Relaxed structures from a DFT study of Ta substituting for Co at the coincidence interface of Si-terminated CoSi2(111) with Ta-terminated WC-type TaN(0001)

They can include metastable forms and reference structures, such as a clean host or a free molecule. Learned potentials proposed many of the starting structures, and made any amorphous part.

A periodic cell (Co34N36Si70Ta49), relaxed in r2SCAN with the first 45 atoms held:
189
Lattice="9.3964 3.255 0 -7.5171 6.51 0 -0.1639 0.9145 26.5371" pbc="T T T"
Si 1.687 0.742 0.128
Si -0.131 4.011 0.103
Si 3.576 4.045 0.129
Si 7.318 3.988 0.099
Si -3.946 4.058 0.101
Si -2.024 7.272 0.135
Si 1.707 7.274 0.096
N 1.868 2.199 21.622
N -0.972 2.737 21.575
N 6.531 3.838 21.599
N 3.727 4.382 21.619
N 0.939 4.903 21.608
N -1.88 5.462 21.583
N -4.708 6.033 21.604
N 5.61 6.568 21.572
N -2.832 8.194 21.626
N 2.803 7.103 21.67
N -0.011 7.632 21.677
N 1.852 9.805 21.669
Ta 0.573 3.221 23.025
Ta 5.259 4.99 23.018
Ta -3.072 6.56 23.031
Ta -2.212 3.837 23.082
Ta 8.086 4.396 23.073
Ta 2.438 5.461 23.113
Ta -0.325 5.97 23.085
Ta -5.94 7.055 23.11
Ta 4.397 7.661 23.074
Ta -1.253 8.77 23.114
Ta 3.425 2.756 23.169
Ta 1.547 8.18 23.328
Si 5.187 3.729 25.204
Si 1.699 3.808 25.207
Si 3.328 7.011 25.234
Si -0.369 7.232 25.238
Si -4.138 7.261 25.209
Si 1.672 10.322 25.232
Si -2.219 3.852 25.54
Co -0.35 2.758 25.626
Co -2.204 6.015 25.647
Co 5.301 6.028 25.629
Co -5.937 5.936 25.697
Co 1.456 6.027 25.702
Co -0.284 9.345 25.703
Co 3.421 2.764 26.134
Si -0.185 1.849 1.561
Si -5.816 5.106 1.572
Si -2.047 5.115 1.565
Si 1.692 5.116 1.575
Si 5.454 5.124 1.561
Si -0.172 8.376 1.576
Si 3.577 1.861 1.782
Co -3.928 4.032 2.329
Co -0.184 4.02 2.329
Co 7.331 4.038 2.332
Co 1.699 7.286 2.332
Co 1.664 0.752 2.363
Co 3.579 4.069 2.363
Co -2.026 7.268 2.369
Si -2.061 2.947 3.128
Si 1.686 2.946 3.123
Si 5.465 2.955 3.128
Si -3.938 6.192 3.128
Si -0.158 6.182 3.118
Si 3.583 6.231 3.111
Si 1.671 9.447 3.133
Si -3.939 4.048 4.635
Si -0.201 4.034 4.635
Si 7.323 4.05 4.641
Si 1.687 7.306 4.638
Si 1.682 0.778 4.656
Si 3.565 4.044 4.655
Si -2.073 7.307 4.662
Co 1.681 2.943 5.395
Co -2.077 2.959 5.423
Co 5.445 2.971 5.409
Co -3.947 6.217 5.407
Co -0.199 6.212 5.393
Co 3.579 6.222 5.381
Co 1.677 9.477 5.417
Si 1.687 5.128 6.081
Si 3.566 8.389 6.14
Si -0.201 1.882 6.182
Si 3.564 1.876 6.163
Si -2.07 5.132 6.174
Si 5.445 5.134 6.194
Si -0.198 8.383 6.151
Si 3.595 6.226 7.65
Si -2.123 2.984 7.708
Si 1.663 2.96 7.672
Si 5.435 2.988 7.68
Si -3.939 6.237 7.686
Si -0.206 6.219 7.678
Si 1.672 9.5 7.694
Co 1.725 5.145 8.328
Co -0.226 8.404 8.445
Co 3.593 8.376 8.433
Co -0.25 1.933 8.515
Co 3.568 1.907 8.466
Co -2.083 5.138 8.488
Co 5.416 5.138 8.54
Si -5.851 7.306 9.086
Si 1.682 7.329 9.116
Si 3.553 4.037 9.23
Si -3.953 4.048 9.291
Si -0.162 4.121 9.265
Si 7.289 4.071 9.259
Si -2.105 7.311 9.26
Si 1.805 5.217 10.484
Si -0.277 8.462 10.624
Si 3.465 1.857 10.71
Si -2.182 5.168 10.719
Si 3.546 8.336 10.685
Si -0.265 1.913 10.751
Si 5.354 5.126 10.802
Co -5.946 7.238 11.294
Co 1.666 7.253 11.418
Co 7.141 3.964 11.735
Co -2.19 7.292 11.669
Co -3.901 3.976 11.788
Co 3.321 4.104 11.818
Ta -0.002 4.607 12.074
Si -1.981 2.837 12.178
Si 5.176 2.974 12.151
Si -4.232 6.2 12.232
Si 3.551 6.322 12.199
Si 1.676 9.491 12.188
Si 1.672 2.623 12.336
Si -0.158 7.152 12.527
Ta 5.312 4.956 14.154
Ta 3.445 2.769 14.349
Ta 8.111 4.362 14.321
Ta 2.45 5.441 14.349
Ta -5.954 7.096 14.267
Ta 4.397 7.654 14.346
Ta -2.197 3.88 14.422
Ta -3.091 6.575 14.437
Ta 1.557 8.13 14.38
Ta -1.25 8.712 14.359
Ta 0.579 3.268 14.495
Ta -0.35 5.935 14.566
N 1.888 2.196 15.838
N 6.562 3.854 15.776
N 3.742 4.383 15.775
N -4.705 6.019 15.813
N 5.602 6.55 15.798
N 2.814 7.07 15.826
N 1.866 9.792 15.797
N -0.977 2.739 15.875
N 0.929 4.899 15.919
N -1.906 5.46 15.941
N -0.005 7.64 15.887
N -2.819 8.194 15.856
Ta 5.305 4.922 17.229
Ta 3.437 2.752 17.273
Ta 0.615 3.28 17.315
Ta -2.218 3.826 17.297
Ta 8.126 4.372 17.265
Ta 2.498 5.463 17.284
Ta -0.324 6.009 17.348
Ta -3.152 6.555 17.302
Ta -5.966 7.086 17.262
Ta 4.364 7.633 17.265
Ta 1.556 8.177 17.293
Ta -1.265 8.726 17.283
N 1.873 2.198 18.731
N -0.964 2.738 18.732
N 6.557 3.839 18.711
N 3.744 4.38 18.718
N 0.936 4.919 18.75
N -1.899 5.462 18.748
N -4.721 6.009 18.723
N 5.61 6.546 18.712
N 2.802 7.095 18.741
N -2.833 8.187 18.735
N 1.863 9.799 18.735
N -0.007 7.646 18.757
Ta 3.429 2.754 20.191
Ta 0.613 3.288 20.176
Ta -2.213 3.835 20.168
Ta 8.119 4.37 20.177
Ta 5.301 4.922 20.153
Ta 2.493 5.469 20.194
Ta -0.32 6.009 20.202
Ta -3.15 6.557 20.175
Ta -5.972 7.091 20.188
Ta 4.362 7.644 20.177
Ta 1.55 8.179 20.238
Ta -1.269 8.721 20.194

A periodic cell (Co34N36Si70Ta49), relaxed in r2SCAN with the first 45 atoms held:
189
Lattice="9.3964 3.255 0 -7.5171 6.51 0 -0.1639 0.9145 26.5371" pbc="T T T"
Si 1.687 0.742 0.128
Si -0.131 4.011 0.103
Si 3.576 4.045 0.129
Si 7.318 3.988 0.099
Si -3.946 4.058 0.101
Si -2.024 7.272 0.135
Si 1.707 7.274 0.096
N 1.868 2.199 21.622
N -0.972 2.737 21.575
N 6.531 3.838 21.599
N 3.727 4.382 21.619
N 0.939 4.903 21.608
N -1.88 5.462 21.583
N -4.708 6.033 21.604
N 5.61 6.568 21.572
N -2.832 8.194 21.626
N 2.803 7.103 21.67
N -0.011 7.632 21.677
N 1.852 9.805 21.669
Ta 0.573 3.221 23.025
Ta 5.259 4.99 23.018
Ta -3.072 6.56 23.031
Ta -2.212 3.837 23.082
Ta 8.086 4.396 23.073
Ta 2.438 5.461 23.113
Ta -0.325 5.97 23.085
Ta -5.94 7.055 23.11
Ta 4.397 7.661 23.074
Ta -1.253 8.77 23.114
Ta 3.425 2.756 23.169
Ta 1.547 8.18 23.328
Si 5.187 3.729 25.204
Si 1.699 3.808 25.207
Si 3.328 7.011 25.234
Si -0.369 7.232 25.238
Si -4.138 7.261 25.209
Si 1.672 10.322 25.232
Si -2.219 3.852 25.54
Co -0.35 2.758 25.626
Co -2.204 6.015 25.647
Co 5.301 6.028 25.629
Co -5.937 5.936 25.697
Co 1.456 6.027 25.702
Co -0.284 9.345 25.703
Co 3.421 2.764 26.134
Si -0.175 1.795 1.559
Si -2.034 5.062 1.565
Si 1.707 5.06 1.576
Si 5.466 5.069 1.563
Si -0.158 8.319 1.575
Si 3.591 8.311 1.571
Si 3.593 1.786 1.784
Co -3.918 3.971 2.325
Co -0.165 3.956 2.329
Co 7.344 3.971 2.328
Co 1.718 7.22 2.333
Co 1.673 0.693 2.364
Co 3.596 3.998 2.366
Co -2.006 7.203 2.37
Si -2.045 2.875 3.104
Si 1.709 2.873 3.135
Si 5.484 2.877 3.138
Si -3.923 6.12 3.121
Si -0.137 6.109 3.121
Si 3.601 6.153 3.12
Si 1.687 9.37 3.126
Si -3.917 3.908 4.628
Si -0.153 3.893 4.633
Si 7.355 3.894 4.635
Si 1.731 7.154 4.639
Si 3.606 3.896 4.666
Si -5.81 7.154 4.655
Si -2.031 7.16 4.659
Co -2.046 2.802 5.381
Co 1.731 2.802 5.419
Co 5.487 2.81 5.426
Co -3.928 6.079 5.393
Co -0.141 6.062 5.394
Co 3.615 6.064 5.402
Co 1.71 9.311 5.406
Si -0.161 1.716 6.134
Si -2.035 4.981 6.08
Si 1.732 4.974 6.146
Si 3.614 1.717 6.189
Si 5.483 4.966 6.192
Si -0.155 8.215 6.178
Si 3.601 8.23 6.154
Si -2.053 2.71 7.655
Si 1.745 2.731 7.694
Si 5.517 2.77 7.705
Si -3.912 6.018 7.669
Si -0.152 5.999 7.677
Si 3.623 5.989 7.679
Si 1.724 9.225 7.685
Co -2.053 4.867 8.33
Co -0.194 1.624 8.428
Co 1.753 4.915 8.436
Co 3.674 1.665 8.514
Co 5.49 4.918 8.541
Co 3.619 8.14 8.458
Co -0.154 8.155 8.486
Si -0.136 3.802 9.109
Si -5.788 7.088 9.086
Si -3.927 3.821 9.231
Si 1.739 7.076 9.248
Si 3.632 3.82 9.267
Si 7.348 3.797 9.292
Si -1.995 7.002 9.28
Si -2.035 4.715 10.489
Si 1.811 4.887 10.622
Si -0.201 1.63 10.678
Si -0.09 8.168 10.714
Si 3.623 8.189 10.704
Si 5.507 4.928 10.805
Si -3.878 8.149 10.754
Co -5.82 7.131 11.296
Co -0.201 3.799 11.404
Co 1.773 7.11 11.64
Co 3.597 3.941 11.743
Co 7.251 3.724 11.791
Co -3.755 3.908 11.811
Ta -1.69 6.569 12.095
Si -1.925 2.606 12.205
Si 1.717 2.663 12.175
Si 5.306 2.656 12.177
Si 3.726 6.128 12.151
Si 1.825 9.404 12.235
Si -4.243 6.077 12.333
Si 0.602 5.451 12.515
Ta 5.338 4.944 14.15
Ta 3.425 2.821 14.319
Ta 8.128 4.392 14.347
Ta -5.969 7.135 14.271
Ta 4.374 7.669 14.344
Ta 0.558 3.371 14.359
Ta -2.22 3.931 14.362
Ta 2.484 5.501 14.351
Ta 1.539 8.164 14.425
Ta -1.241 8.729 14.43
Ta -3.156 6.628 14.508
Ta -0.388 6.099 14.577
N 1.849 2.254 15.788
N -0.983 2.788 15.819
N 6.567 3.889 15.8
N 3.756 4.405 15.773
N -4.743 6.031 15.843
N 5.617 6.585 15.777
N 1.864 9.825 15.813
N 0.925 4.947 15.879
N -1.921 5.508 15.928
N 2.802 7.11 15.851
N -0.014 7.683 15.948
N -2.836 8.236 15.883
Ta 5.304 4.952 17.229
Ta 3.422 2.784 17.265
Ta 0.605 3.316 17.272
Ta -2.22 3.858 17.277
Ta 8.123 4.409 17.264
Ta 2.491 5.487 17.279
Ta -3.167 6.582 17.322
Ta -5.979 7.121 17.262
Ta 4.358 7.657 17.27
Ta 1.551 8.207 17.315
Ta -1.276 8.759 17.31
Ta -0.331 6.032 17.351
N 1.861 2.225 18.72
N -0.964 2.764 18.719
N 6.554 3.866 18.716
N 3.738 4.399 18.714
N 0.931 4.934 18.739
N -1.902 5.478 18.748
N -4.732 6.026 18.728
N 5.611 6.566 18.71
N 2.798 7.112 18.746
N -2.843 8.21 18.744
N 1.859 9.824 18.739
N -0.012 7.663 18.771
Ta 3.424 2.766 20.189
Ta 0.61 3.299 20.166
Ta -2.215 3.845 20.164
Ta 8.118 4.383 20.175
Ta 5.298 4.934 20.153
Ta 2.49 5.478 20.192
Ta -0.322 6.018 20.202
Ta -3.153 6.567 20.179
Ta -5.975 7.104 20.188
Ta 4.36 7.653 20.179
Ta 1.548 8.189 20.244
Ta -1.272 8.732 20.201

A periodic cell (Co34N36Si70Ta49), relaxed in r2SCAN with the first 45 atoms held:
189
Lattice="9.3964 3.255 0 -7.5171 6.51 0 -0.1639 0.9145 26.5371" pbc="T T T"
Si 1.687 0.742 0.128
Si -0.131 4.011 0.103
Si 3.576 4.045 0.129
Si 7.318 3.988 0.099
Si -3.946 4.058 0.101
Si -2.024 7.272 0.135
Si 1.707 7.274 0.096
N 1.868 2.199 21.622
N -0.972 2.737 21.575
N 6.531 3.838 21.599
N 3.727 4.382 21.619
N 0.939 4.903 21.608
N -1.88 5.462 21.583
N -4.708 6.033 21.604
N 5.61 6.568 21.572
N -2.832 8.194 21.626
N 2.803 7.103 21.67
N -0.011 7.632 21.677
N 1.852 9.805 21.669
Ta 0.573 3.221 23.025
Ta 5.259 4.99 23.018
Ta -3.072 6.56 23.031
Ta -2.212 3.837 23.082
Ta 8.086 4.396 23.073
Ta 2.438 5.461 23.113
Ta -0.325 5.97 23.085
Ta -5.94 7.055 23.11
Ta 4.397 7.661 23.074
Ta -1.253 8.77 23.114
Ta 3.425 2.756 23.169
Ta 1.547 8.18 23.328
Si 5.187 3.729 25.204
Si 1.699 3.808 25.207
Si 3.328 7.011 25.234
Si -0.369 7.232 25.238
Si -4.138 7.261 25.209
Si 1.672 10.322 25.232
Si -2.219 3.852 25.54
Co -0.35 2.758 25.626
Co -2.204 6.015 25.647
Co 5.301 6.028 25.629
Co -5.937 5.936 25.697
Co 1.456 6.027 25.702
Co -0.284 9.345 25.703
Co 3.421 2.764 26.134
Si -0.226 1.818 1.558
Si -2.093 5.084 1.568
Si 1.653 5.084 1.575
Si 5.411 5.094 1.563
Si -0.213 8.342 1.577
Si 3.537 8.329 1.574
Si 3.518 1.821 1.782
Co -3.985 3.993 2.334
Co -0.233 3.983 2.328
Co 7.283 4 2.324
Co 1.65 7.245 2.332
Co 1.61 0.716 2.366
Co 3.528 4.031 2.365
Co -2.082 7.23 2.367
Si -2.121 2.902 3.114
Si 1.627 2.906 3.126
Si 5.405 2.912 3.113
Si -4.003 6.146 3.135
Si -0.217 6.138 3.114
Si 3.52 6.183 3.136
Si 1.613 9.399 3.121
Si -4.065 3.962 4.643
Si -0.311 3.95 4.635
Si 7.219 3.963 4.628
Si 1.586 7.211 4.638
Si 3.446 3.972 4.659
Si -5.945 7.218 4.657
Si -2.191 7.212 4.659
Co -2.2 2.865 5.401
Co 1.56 2.876 5.404
Co 5.327 2.884 5.383
Co -4.084 6.124 5.418
Co -0.307 6.115 5.388
Co 3.452 6.131 5.426
Co 1.577 9.382 5.393
Si 3.438 1.79 6.137
Si -2.197 5.034 6.136
Si -0.312 8.29 6.085
Si -0.322 1.781 6.155
Si 1.557 5.04 6.171
Si 5.315 5.038 6.192
Si 3.429 8.288 6.187
Si 5.238 2.88 7.65
Si -2.275 2.837 7.679
Si 1.477 2.859 7.681
Si -4.161 6.091 7.693
Si -0.373 6.096 7.673
Si 3.39 6.06 7.706
Si 1.511 9.347 7.67
Co -0.415 8.3 8.334
Co 3.367 1.802 8.427
Co -2.271 4.99 8.428
Co -0.416 1.756 8.464
Co 1.497 5.012 8.482
Co 5.26 4.996 8.54
Co 3.345 8.203 8.521
Si -6.016 7.178 9.087
Si -2.299 7.174 9.115
Si -0.39 3.908 9.241
Si 7.135 3.924 9.231
Si -4.164 3.893 9.254
Si 3.366 3.93 9.288
Si 1.403 7.173 9.271
Si -0.561 8.325 10.49
Si -2.337 4.902 10.599
Si -0.376 1.684 10.713
Si 3.354 1.752 10.678
Si 1.476 4.889 10.708
Si 5.255 4.93 10.803
Si 3.332 8.171 10.756
Co -5.993 7.102 11.299
Co -2.279 7.189 11.422
Co -0.386 3.851 11.638
Co 5.345 7.054 11.741
Co 7.124 3.68 11.818
Co 3.34 3.99 11.786
Ta 0.806 7.006 12.082
Si -2.193 2.59 12.159
Si 1.569 2.609 12.234
Si 5.088 2.773 12.189
Si -4.243 6.067 12.183
Si 3.359 6.209 12.181
Si 1.707 9.469 12.331
Si -1.357 5.628 12.543
Ta 5.325 4.935 14.145
Ta 3.45 2.794 14.338
Ta -5.927 7.132 14.266
Ta 4.438 7.661 14.32
Ta -1.184 8.71 14.35
Ta 0.598 3.349 14.437
Ta -2.169 3.881 14.364
Ta 8.148 4.401 14.354
Ta 2.497 5.477 14.415
Ta -3.062 6.603 14.39
Ta 1.632 8.192 14.497
Ta -0.203 6.044 14.569
N 1.886 2.234 15.809
N 6.59 3.853 15.774
N 3.787 4.383 15.794
N -4.672 6.038 15.797
N 5.639 6.564 15.774
N -2.786 8.221 15.828
N 1.897 9.851 15.842
N -0.945 2.771 15.855
N 0.974 4.93 15.941
N -1.866 5.492 15.887
N 2.856 7.099 15.877
N 0.041 7.669 15.924
Ta 5.334 4.936 17.227
Ta 3.46 2.767 17.265
Ta 0.636 3.303 17.301
Ta -2.191 3.852 17.274
Ta 8.149 4.399 17.272
Ta 2.53 5.479 17.306
Ta -0.303 6.026 17.349
Ta -3.124 6.573 17.28
Ta -5.938 7.113 17.262
Ta 4.398 7.653 17.265
Ta 1.586 8.202 17.333
Ta -1.243 8.743 17.285
N 1.887 2.215 18.727
N -0.946 2.757 18.726
N 6.572 3.852 18.714
N 3.765 4.387 18.72
N -1.883 5.475 18.737
N -4.699 6.023 18.718
N 5.633 6.561 18.706
N -2.817 8.198 18.73
N 1.882 9.822 18.744
N 0.951 4.93 18.752
N 2.825 7.107 18.754
N 0.006 7.658 18.768
Ta 3.438 2.76 20.189
Ta 0.622 3.295 20.173
Ta -2.203 3.843 20.162
Ta 8.128 4.379 20.178
Ta 5.312 4.93 20.152
Ta 2.503 5.475 20.2
Ta -0.312 6.015 20.202
Ta -3.14 6.564 20.169
Ta -5.961 7.1 20.188
Ta 4.375 7.652 20.177
Ta 1.559 8.187 20.247
Ta -1.261 8.728 20.195

A periodic cell (Co34N36Si70Ta49), relaxed in r2SCAN with the first 45 atoms held:
189
Lattice="9.3964 3.255 0 -7.5171 6.51 0 -0.1639 0.9145 26.5371" pbc="T T T"
Si 1.687 0.742 0.128
Si -0.131 4.011 0.103
Si 3.576 4.045 0.129
Si 7.318 3.988 0.099
Si -3.946 4.058 0.101
Si -2.024 7.272 0.135
Si 1.707 7.274 0.096
N 1.868 2.199 21.622
N -0.972 2.737 21.575
N 6.531 3.838 21.599
N 3.727 4.382 21.619
N 0.939 4.903 21.608
N -1.88 5.462 21.583
N -4.708 6.033 21.604
N 5.61 6.568 21.572
N -2.832 8.194 21.626
N 2.803 7.103 21.67
N -0.011 7.632 21.677
N 1.852 9.805 21.669
Ta 0.573 3.221 23.025
Ta 5.259 4.99 23.018
Ta -3.072 6.56 23.031
Ta -2.212 3.837 23.082
Ta 8.086 4.396 23.073
Ta 2.438 5.461 23.113
Ta -0.325 5.97 23.085
Ta -5.94 7.055 23.11
Ta 4.397 7.661 23.074
Ta -1.253 8.77 23.114
Ta 3.425 2.756 23.169
Ta 1.547 8.18 23.328
Si 5.187 3.729 25.204
Si 1.699 3.808 25.207
Si 3.328 7.011 25.234
Si -0.369 7.232 25.238
Si -4.138 7.261 25.209
Si 1.672 10.322 25.232
Si -2.219 3.852 25.54
Co -0.35 2.758 25.626
Co -2.204 6.015 25.647
Co 5.301 6.028 25.629
Co -5.937 5.936 25.697
Co 1.456 6.027 25.702
Co -0.284 9.345 25.703
Co 3.421 2.764 26.134
Si -0.173 1.882 1.56
Si -5.805 5.139 1.569
Si -2.037 5.149 1.566
Si 1.705 5.151 1.573
Si 5.462 5.16 1.558
Si -0.161 8.408 1.573
Si 3.597 1.909 1.782
Co -3.919 4.076 2.323
Co -0.169 4.061 2.328
Co 7.343 4.077 2.325
Co 1.714 7.326 2.328
Co 1.683 0.797 2.357
Co 3.593 4.113 2.366
Co -2.01 7.309 2.369
Si -2.05 2.996 3.107
Si 1.704 2.998 3.121
Si 5.48 3.004 3.128
Si -3.922 6.243 3.126
Si -0.139 6.23 3.115
Si 3.597 6.278 3.123
Si 1.687 9.494 3.119
Si 1.712 0.877 4.649
Si -3.925 4.135 4.623
Si -0.163 4.133 4.633
Si 7.351 4.133 4.629
Si 1.72 7.39 4.63
Si 3.597 4.141 4.655
Si -2.042 7.394 4.66
Co -2.052 3.056 5.387
Co 1.719 3.051 5.395
Co 5.477 3.061 5.408
Co -3.925 6.314 5.405
Co -0.152 6.318 5.396
Co 3.597 6.318 5.395
Co 1.711 9.562 5.396
Si -0.172 1.978 6.119
Si -5.801 5.232 6.135
Si -2.035 5.232 6.122
Si 1.724 5.229 6.148
Si 3.598 1.984 6.167
Si 5.473 5.24 6.161
Si -0.163 8.496 6.17
Si -2.079 3.131 7.661
Si 1.719 3.109 7.667
Si 5.474 3.136 7.676
Si -3.879 6.388 7.676
Si -0.126 6.387 7.667
Si 3.592 6.351 7.665
Si 1.714 9.626 7.667
Co -0.211 2.064 8.405
Co -5.747 5.273 8.426
Co -1.99 5.326 8.405
Co 3.626 2.062 8.486
Co 1.734 5.265 8.451
Co 5.433 5.294 8.482
Co -0.176 8.571 8.495
Si 1.715 0.954 9.042
Si 1.736 7.445 9.06
Si -3.823 4.213 9.217
Si -0.121 4.231 9.227
Si 7.313 4.24 9.216
Si -2.039 7.5 9.248
Si 3.552 4.195 9.271
Si -0.196 2.06 10.58
Si -1.835 5.46 10.594
Si 3.531 2.019 10.736
Si -5.515 5.207 10.678
Si 5.286 5.239 10.722
Si 1.736 5.398 10.716
Si -0.252 8.679 10.747
Co -5.965 7.38 11.249
Co 1.819 7.744 11.25
Co 7.173 4.348 11.62
Co -0.108 4.432 11.677
Co 3.449 4.223 11.794
Co -2.111 7.419 11.848
Ta -3.392 4.077 11.998
Si 1.651 2.921 12.194
Si 5.326 3.129 12.178
Si 3.527 6.511 12.2
Si 0.124 6.745 12.176
Si -4.273 6.519 12.263
Si 1.636 9.763 12.27
Si -1.233 2.788 12.574
Ta 5.317 4.888 14.245
Ta 3.447 2.732 14.281
Ta 2.469 5.403 14.345
Ta -5.973 7.113 14.283
Ta 1.562 8.085 14.314
Ta 8.11 4.313 14.437
Ta -0.367 5.921 14.434
Ta -3.11 6.489 14.436
Ta 4.377 7.628 14.404
Ta -1.236 8.64 14.359
Ta 0.557 3.28 14.458
Ta -2.235 3.834 14.543
N 1.873 2.187 15.815
N 6.53 3.802 15.828
N 3.739 4.35 15.773
N -4.724 6.002 15.838
N 2.796 7.039 15.825
N -0.004 7.587 15.845
N -2.816 8.163 15.832
N 1.866 9.759 15.814
N -0.962 2.702 15.91
N 0.919 4.892 15.892
N -1.913 5.442 15.939
N 5.593 6.518 15.864
Ta 3.43 2.732 17.256
Ta 0.612 3.267 17.306
Ta -2.22 3.808 17.332
Ta 8.122 4.345 17.296
Ta 5.296 4.895 17.257
Ta 2.488 5.441 17.277
Ta -0.329 5.988 17.314
Ta -3.159 6.54 17.301
Ta -5.971 7.07 17.266
Ta 4.353 7.614 17.285
Ta 1.549 8.151 17.281
Ta -1.271 8.699 17.279
N 1.869 2.188 18.727
N -0.959 2.725 18.744
N 6.55 3.817 18.725
N 3.735 4.361 18.72
N 0.928 4.909 18.74
N -1.896 5.457 18.748
N -4.726 5.998 18.73
N 5.603 6.533 18.731
N 2.792 7.08 18.742
N -0.011 7.625 18.748
N -2.839 8.174 18.73
N 1.861 9.78 18.74
Ta 3.426 2.746 20.188
Ta 0.613 3.282 20.174
Ta -2.214 3.83 20.175
Ta 8.119 4.361 20.185
Ta 5.297 4.913 20.161
Ta 2.489 5.461 20.192
Ta -0.321 6.002 20.195
Ta -3.151 6.551 20.175
Ta -5.974 7.085 20.19
Ta 4.357 7.637 20.183
Ta 1.547 8.17 20.235
Ta -1.271 8.711 20.193

A periodic cell (Co34N36Si70Ta49), relaxed in r2SCAN with the first 45 atoms held:
189
Lattice="9.3964 3.255 0 -7.5171 6.51 0 -0.1639 0.9145 26.5371" pbc="T T T"
Si 1.687 0.742 0.128
Si -0.131 4.011 0.103
Si 3.576 4.045 0.129
Si 7.318 3.988 0.099
Si -3.946 4.058 0.101
Si -2.024 7.272 0.135
Si 1.707 7.274 0.096
N 1.868 2.199 21.622
N -0.972 2.737 21.575
N 6.531 3.838 21.599
N 3.727 4.382 21.619
N 0.939 4.903 21.608
N -1.88 5.462 21.583
N -4.708 6.033 21.604
N 5.61 6.568 21.572
N -2.832 8.194 21.626
N 2.803 7.103 21.67
N -0.011 7.632 21.677
N 1.852 9.805 21.669
Ta 0.573 3.221 23.025
Ta 5.259 4.99 23.018
Ta -3.072 6.56 23.031
Ta -2.212 3.837 23.082
Ta 8.086 4.396 23.073
Ta 2.438 5.461 23.113
Ta -0.325 5.97 23.085
Ta -5.94 7.055 23.11
Ta 4.397 7.661 23.074
Ta -1.253 8.77 23.114
Ta 3.425 2.756 23.169
Ta 1.547 8.18 23.328
Si 5.187 3.729 25.204
Si 1.699 3.808 25.207
Si 3.328 7.011 25.234
Si -0.369 7.232 25.238
Si -4.138 7.261 25.209
Si 1.672 10.322 25.232
Si -2.219 3.852 25.54
Co -0.35 2.758 25.626
Co -2.204 6.015 25.647
Co 5.301 6.028 25.629
Co -5.937 5.936 25.697
Co 1.456 6.027 25.702
Co -0.284 9.345 25.703
Co 3.421 2.764 26.134
Si -0.151 1.775 1.558
Si -2.01 5.04 1.563
Si 1.727 5.04 1.574
Si 5.493 5.046 1.561
Si -0.135 8.298 1.574
Si 3.613 8.289 1.574
Si 3.623 1.757 1.783
Co -3.889 3.943 2.323
Co -0.138 3.933 2.326
Co 7.378 3.946 2.323
Co 1.74 7.195 2.333
Co 3.621 3.974 2.358
Co -5.815 7.176 2.363
Co -1.977 7.175 2.373
Si -2.01 2.846 3.112
Si 1.739 2.845 3.126
Si 5.519 2.852 3.119
Si -3.891 6.087 3.118
Si -0.108 6.078 3.125
Si 3.631 6.129 3.107
Si 1.723 9.34 3.135
Si -3.852 3.843 4.627
Si -0.099 3.837 4.627
Si 7.422 3.848 4.624
Si 1.78 7.106 4.64
Si 3.66 3.837 4.654
Si -5.749 7.092 4.653
Si -1.968 7.088 4.662
Co -1.968 2.745 5.392
Co 1.78 2.742 5.404
Co 5.56 2.752 5.392
Co -3.862 6.004 5.39
Co -0.08 5.988 5.407
Co 3.668 6.006 5.382
Co 1.776 9.263 5.425
Si 3.679 1.659 6.121
Si -1.973 4.907 6.14
Si 5.553 4.911 6.143
Si -0.093 1.656 6.169
Si 1.806 4.905 6.157
Si -0.091 8.154 6.151
Si 3.669 8.158 6.16
Si -1.945 2.677 7.663
Si 1.837 2.663 7.665
Si 5.609 2.677 7.658
Si -3.822 5.909 7.661
Si -0.057 5.894 7.67
Si 3.722 5.911 7.654
Si 1.811 9.146 7.696
Co -1.967 4.822 8.441
Co -3.759 8.094 8.403
Co -0.071 1.564 8.496
Co 1.871 4.828 8.47
Co 5.601 4.859 8.454
Co -0.053 8.024 8.453
Co 3.71 8.031 8.479
Si -0.067 3.772 9.033
Si -5.674 6.975 9.032
Si 3.762 3.736 9.205
Si 7.402 3.664 9.195
Si -1.933 6.925 9.249
Si -3.801 3.762 9.261
Si 1.862 6.949 9.255
Si 0.003 7.708 10.65
Si -3.825 8.025 10.566
Si -0.346 1.218 10.737
Si -1.849 4.662 10.708
Si 1.987 4.738 10.728
Si 5.608 4.935 10.692
Si 3.711 8.044 10.734
Co 0.145 3.368 11.193
Co -5.734 7.074 11.24
Co 3.917 3.706 11.625
Co -1.754 6.7 11.702
Co -3.727 3.755 11.778
Co 1.852 6.921 11.839
Ta 7.005 3.248 11.989
Si -1.774 2.548 12.214
Si 0.133 5.325 12.177
Si 3.798 5.906 12.178
Si -4.01 5.968 12.198
Si 1.967 2.546 12.267
Si 2.077 9.237 12.262
Si -2.681 8.476 12.573
Ta 0.518 3.373 14.3
Ta 5.27 4.965 14.252
Ta 2.411 5.509 14.342
Ta -5.944 7.134 14.275
Ta 4.34 7.674 14.278
Ta 3.382 2.841 14.447
Ta -2.263 3.929 14.363
Ta 8.115 4.413 14.4
Ta -0.39 6.116 14.442
Ta 1.482 8.211 14.434
Ta -3.129 6.646 14.458
Ta -1.252 8.774 14.536
N 1.821 2.26 15.81
N -1.001 2.814 15.819
N 3.728 4.456 15.832
N 0.879 4.966 15.836
N -4.742 6.044 15.811
N 5.591 6.597 15.777
N 2.777 7.114 15.828
N 1.86 9.844 15.835
N 6.546 3.904 15.863
N -1.92 5.516 15.897
N -0.026 7.692 15.943
N -2.87 8.24 15.913
Ta 3.402 2.796 17.299
Ta 0.587 3.331 17.261
Ta -2.233 3.874 17.271
Ta 8.113 4.423 17.282
Ta 5.287 4.968 17.259
Ta 2.471 5.502 17.276
Ta -0.347 6.042 17.315
Ta -3.174 6.587 17.306
Ta -5.988 7.128 17.264
Ta 4.345 7.669 17.253
Ta 1.544 8.215 17.315
Ta -1.289 8.765 17.34
N 1.846 2.231 18.726
N -0.972 2.778 18.719
N 6.547 3.874 18.735
N 3.724 4.412 18.729
N 0.913 4.945 18.73
N -1.907 5.487 18.737
N -4.737 6.032 18.723
N 5.6 6.581 18.712
N 2.791 7.12 18.741
N 1.853 9.829 18.744
N -0.018 7.661 18.769
N -2.855 8.209 18.754
Ta 3.417 2.769 20.197
Ta 0.604 3.305 20.164
Ta -2.219 3.851 20.161
Ta 8.114 4.388 20.181
Ta 5.293 4.94 20.161
Ta 2.482 5.483 20.192
Ta -0.327 6.021 20.195
Ta -3.157 6.568 20.176
Ta -5.979 7.106 20.189
Ta 4.355 7.658 20.176
Ta 1.544 8.192 20.243
Ta -1.276 8.733 20.207
